Simulation summary

compound & symmetry & case & functional & remark & result \\
\hline
zinc-blende GaP & F-43m & Au_{Ga}, in its lowest form at each charge & HSE06 & not checked against measurements & shift of the defect formation energy on -1.5% hydrostatic volume change, q = -1, Fermi level pinned at the valence band maximum 20 meV; shift of the defect formation energy on +1.5% hydrostatic volume change, q = -1, Fermi level pinned at the valence band maximum -20 meV; formation energy relative to the unstrained crystal at -2% biaxial strain in the (001) plane, most stable orientation, defect charge -1, Fermi energy at the valence band edge -138 meV; formation energy relative to the unstrained crystal at +2% biaxial strain in the (001) plane, most stable orientation, defect charge -1, Fermi energy at the valence band edge -314 meV; change in defect formation energy at -1% strain under uniaxial stress along [110] for charge state -1, most favorable orientation, Fermi level at the VBM -99 meV; change in defect formation energy at +1% strain under uniaxial stress along [110] for charge state -1, most favorable orientation, Fermi level at the VBM -78 meV \\
gas-phase oxidative addition Rh(MeC(NMe)2)(CO)2 + CH3CH2I → Rh(MeC(NMe)2)(C2H5)I(CO)2 & - & Me-amd: N,N'-dimethylacetamidinate & ωB97M-V//ωB97X-D3(BJ) & this method missed its lab check on transition metals' reaction enthalpies; a species has a lower, rearranged form; the path may end in a higher isomer of the product & molar reaction enthalpy Δ_rH at T = 298 K -53.0 kJ mol⁻¹; reaction Gibbs energy Δ_rG at 100 °C and 1 bar 17.7 kJ mol⁻¹; reaction Gibbs energy Δ_rG at 200 °C and 1 bar 37.1 kJ mol⁻¹; reaction Gibbs energy Δ_rG at 300 °C and 1 bar 56.3 kJ mol⁻¹; reaction Gibbs energy Δ_rG at 400 °C and 1 bar 75.4 kJ mol⁻¹ \\
HfZrO4 & P21 & Pt on Hf's site, an ordered alloy & HSE06 & - & distance between Pt and its nearest neighbor O in the +2 charge state 1.86 Å; displacement of Pt from the lattice site in charge state +2 0.37 Å; distance between Pt and its nearest neighbor O in the +1 charge state 1.92 Å; displacement of Pt from the lattice site in charge state +1 0.35 Å; distance between Pt and its nearest neighbor O in the 0 charge state 1.98 Å; displacement of Pt from the lattice site in charge state 0 0.35 Å \\
hydroxyl-covered wurtzite-type ZnO(0001) bearing 5.6 bridge-bonded OH groups per square nanometer & - & surface O atom (bonded to H and 2 Zn; accepting an H bond from O; 0.1 Å above the adsorbate-free surface's top heavy atom) beside the adsorbed product of the step O-H* + Ta(NMe2)5 → O-Ta(NMe2)4* + HNMe2, coverage 0.92 per nm² & r²SCAN on r²SCAN+rVV10 geometries & the slab has an unscreened polarization field; the product may have lower forms & ground-state Bader charge of O -1.27 e; final-state Bader charge of O, including the core-hole charge -0.84 e \\